DFT results

Within r2SCAN+rVV10, Ba3Si2As4 [C2/c] is found to have a band gap pressure coefficient of -36.3 meV/GPa, a calculated slope of E_g versus the natural logarithm of volume of 1.57 eV, a calculated change in the smallest direct energy gap per unit volumetric strain of 2.35 eV and an inverse volume compressibility of 43.1 GPa.
Within r2SCAN+rVV10, CsCuIBr6 [P1] is found to have a largest on-site spin moment (sphere-integrated) of 0.49 Bohr magnetons.
monoclinic K2PdH2F8 [P21/c, no. 14] was studied in HSE06, where its calculated E_gap equals 4.24 eV.
Zr5AgSn3 [P63/mcm] was studied in r²SCAN, where its real part ε_1 of the complex permittivity for 633 nm light equals 2.7 and its ε_2 at 633 nm equals 18.
Within r2SCAN+U, monoclinic Na4NiRuO6 [C2, no. 5] is found to have an energy offset ΔE to the next same-spin valence band of 0.01 eV.
Within r²SCAN, orthorhombic BaY2MgO5 [Immm, no. 71] is found to have a second-order elastic constant C44 of 60.9 GPa, a second-order elastic constant C55 of 121 GPa and a second-order elastic constant C66 of 51.2 GPa.
Ag2AuIn [F-43m] was studied in r²SCAN, where its DOS at E_F with SOC equals 0.26 per eV per atom.
monoclinic FeTc2O8 [C2/m, no. 12] was studied in r²SCAN, where its Curie temperature (Tc) equals 232 K, its T_MFA equals 429 K, its Weiss temperature θ_W equals 429 K and its magnon energy bandwidth equals 84 meV.
Within HSE06, cubic NiMn5S8 [F-43m, no. 216] is found to have a calculated spin-resolved band gap (one channel) of 1.88 eV.
monoclinic C6H10Cl2N4 [P21/c, no. 14] was studied in r2SCAN+rVV10, where its calculated E_gap equals 1.12 eV.
Within r2SCAN+rVV10, K3Sb [P63/mmc] is found to have a second-order elastic constant C11 of 28.1 GPa, a second-order elastic constant C12 of 11.5 GPa, a second-order elastic constant C13 of 3.9 GPa, a second-order elastic constant C33 of 30.6 GPa and a second-order elastic constant C44 of 5.2 GPa.
Within r²SCAN, rhombohedral Mg4Rh2AgAu [R-3m, no. 166] (remark: elastically unstable) is found to have a ρ of 7.92 g/cm³.
Within r²SCAN, La2PtZn3Al4 [P-4m2] is found to have a real part ε_1 of the complex permittivity for 633 nm light of -2.2 and an ε_2 at 633 nm of 23.
Co2CrAl [P4/mmm] was studied in r²SCAN, where its μ_0M_s equals 0.82 T and its degree of spin polarisation at the Fermi energy equals 83 %. In experiments on Co2CrAl (Fm-3m), the saturation moment per atom is 0.388 μB.
Within r²SCAN, orthorhombic Sc2AuGa3 [Pmm2, no. 25] (remark: metallic, and in good metals electrons carry most of the heat) is found to have a bulk modulus divided by modulus of rigidity of 1.72, a longitudinal sound velocity of 4.80 km/s, a shear wave velocity of 2.75 km/s, an average sound velocity of 3.05 km/s, a Debye temp. of 347 K and an amorphous limit of the lattice thermal conductivity of 0.84 W m-1 K-1.
Within r²SCAN, orthorhombic Cr3Mn [Immm, no. 71] is found to have a real part ε_1 of the complex permittivity for 633 nm light of 7.1 and an ε_2 at 633 nm of 14.